Simulation summary

* amorphous InGaZnO4 (cooled at 3 K/ps), O atom (bonded to 1 In, 1 Ga and 1 Zn; to 2 In, 1 Ga and 1 Zn without the defect; 3.51 Å from the defect) at interstitial H (charge -1; as a hydroxyl; nearest metals Zn at 2.5 Å, Zn at 2.6 Å, Ga at 2.7 Å, Zn at 2.8 Å and Ga at 3.2 Å): LAK on r²SCAN geometries (remark: such values missed their lab check; a learned potential made the glass; metals trap two of the electrons, and in HSE06 such forms are almost never as stable as charge +1; includes a lasting rearrangement of the glass) C_Q(¹⁷O) 4.34 MHz